DFT results

When Nb2Ta (space group No. 12) ([100] axis strained by +1.5%, remaining dimensions unchanged) is calculated with MACE-MPA-0 (machine-learned potential), the lowest q = 0 optical phonon frequency ν_opt (minus sign if imaginary) is 132.5 1/cm.
When MgZn2Se2Te (space group No. 8) is calculated with r2SCAN, the lowest q = 0 optical phonon frequency ν_opt (minus sign if imaginary) is 61.70 1/cm, the directionally averaged lattice thermal conductivity κ_L at room temperature is 10.11 W m⁻¹ K⁻¹ and the average lattice thermal conductivity of the isotopically pure crystal at room temperature is 10.53 W m⁻¹ K⁻¹.
We ran PBEsol on In2Al3N3P2 (space group No. 160) and found that its lowest q = 0 optical phonon frequency ν_opt (minus sign if imaginary) is 44.03 1/cm.
When cubic antiperovskite K3OI is calculated with PBEsol, the lowest q = 0 optical phonon frequency ν_opt (minus sign if imaginary) is 67.60 1/cm.
When ZrNb2C (space group No. 65) is calculated with PET-OMat-S (machine-learned potential), the lowest q = 0 optical phonon frequency ν_opt (minus sign if imaginary) is 141.9 1/cm.
We ran PBEsol on wurtzite boron phosphide and found that its lowest q = 0 optical phonon frequency ν_opt (minus sign if imaginary) is 209.6 1/cm.
When Al4N3Sb (space group No. 156) (under an applied pressure of 3 GPa) is calculated with r2SCAN, the lowest q = 0 optical phonon frequency ν_opt (minus sign if imaginary) is 31.51 1/cm.
When MgAg2SiTe4 (space group No. 82) is calculated with HISS, the lowest q = 0 optical phonon frequency ν_opt (minus sign if imaginary) is 31.55 1/cm.
We ran HSE06 on Ta2CN (space group No. 156) (under biaxial strain of -3% in the (0001) plane) and found that its lowest q = 0 optical phonon frequency ν_opt (minus sign if imaginary) is 73.15 1/cm.
We ran PBEsol on In4AlP3Sb2 (space group No. 44) and found that its lowest q = 0 optical phonon frequency ν_opt (minus sign if imaginary) is 30.94 1/cm.
We ran r2SCAN on InAlAsBi (space group No. 17) and found that its lowest q = 0 optical phonon frequency ν_opt (minus sign if imaginary) is 33.87 1/cm.
When InPS3Se (space group No. 1) (+1.5% uniaxial deformation along [001]) is calculated with PBEsol, the lowest q = 0 optical phonon frequency ν_opt (minus sign if imaginary) is 61.52 1/cm, the relative permittivity ε_r (electronic contribution, averaged over directions) is 6.425 and the polarization-averaged long-wavelength refractive index is 2.535.
We ran r2SCAN on Sr2ZnO2I2 (space group No. 12) and found that its lowest q = 0 optical phonon frequency ν_opt (minus sign if imaginary) is 52.41 1/cm, its relative permittivity ε_r (electronic contribution, averaged over directions) is 3.953 and its polarization-averaged long-wavelength refractive index is 1.988.
We ran r2SCAN on FeCr2S4 (space group C2/m) (at 3 GPa) and found that its lowest q = 0 optical phonon frequency ν_opt (minus sign if imaginary) is 123.4 1/cm.
When Ta3Zr2CN4 (space group No. 156) is calculated with PBEsol, the lowest q = 0 optical phonon frequency ν_opt (minus sign if imaginary) is 64.86 1/cm, the phonon-limited in-plane resistivity ρ_ab at room temperature is 27.18 μΩ cm, the c-axis ρ_e-ph at room temperature is 248.0 μΩ cm, the total EPC strength λ is 0.478 and the electron mean free path at room temperature is 3.540 nm.
We ran r2SCAN+D3(BJ) on W2C3 (space group No. 194) and found that its lowest q = 0 optical phonon frequency ν_opt (minus sign if imaginary) is -239.6 1/cm.
When Nb3Ru (space group No. 225) (under an applied pressure of 10 GPa) is calculated with AM05, the lowest q = 0 optical phonon frequency ν_opt (minus sign if imaginary) is 213.4 1/cm.
We ran PBEsol on LuSi2TaO8 (space group I-4) and found that its lowest q = 0 optical phonon frequency ν_opt (minus sign if imaginary) is 141.9 1/cm, its relative permittivity ε_r (electronic contribution, averaged over directions) is 4.597, its directionally averaged lattice thermal conductivity κ_L at room temperature is 10.89 W m⁻¹ K⁻¹, its lattice thermal conductivity perpendicular to the c axis at room temperature is 12.37 W m⁻¹ K⁻¹, its lattice thermal conductivity κ_L along c at room temperature is 7.933 W m⁻¹ K⁻¹ and its average lattice thermal conductivity of the isotopically pure crystal at room temperature is 10.90 W m⁻¹ K⁻¹.
When Ti2SSeTe2 (space group No. 156) (under biaxial strain of -3.6% in the (0001) plane) is calculated with rVV10, the lowest q = 0 optical phonon frequency ν_opt (minus sign if imaginary) is 23.03 1/cm.
We ran HSE06 on CeIr (space group No. 194) and found that its lowest q = 0 optical phonon frequency ν_opt (minus sign if imaginary) is 98.97 1/cm.
When Sc2AsS (space group No. 166) is calculated with PBEsol, the lowest q = 0 optical phonon frequency ν_opt (minus sign if imaginary) is 190.8 1/cm, the phonon-limited in-plane resistivity ρ_ab at room temperature is 19.10 μΩ cm, the c-axis ρ_e-ph at room temperature is 17.16 μΩ cm, the total EPC strength λ is 0.325 and the electron mean free path at room temperature is 7.779 nm.
We ran MACE-MPA-0 (machine-learned potential) on Ca2SnSb2 (space group No. 71) and found that its lowest q = 0 optical phonon frequency ν_opt (minus sign if imaginary) is 57.48 1/cm.
When CdZn2Te3 (space group No. 157) is calculated with PET-OMat-S (machine-learned potential), the lowest q = 0 optical phonon frequency ν_opt (minus sign if imaginary) is 35.36 1/cm, the directionally averaged lattice thermal conductivity κ_L at room temperature is 5.085 W m⁻¹ K⁻¹, the lattice thermal conductivity perpendicular to the c axis at room temperature is 5.077 W m⁻¹ K⁻¹, the lattice thermal conductivity κ_L along c at room temperature is 5.101 W m⁻¹ K⁻¹ and the average lattice thermal conductivity of the isotopically pure crystal at room temperature is 5.175 W m⁻¹ K⁻¹.
We ran MACE-MPA-0 (machine-learned potential) on hafnium digermanide (space group No. 63) (+2% uniaxial deformation along [001]) and found that its lowest q = 0 optical phonon frequency ν_opt (minus sign if imaginary) is 79.03 1/cm.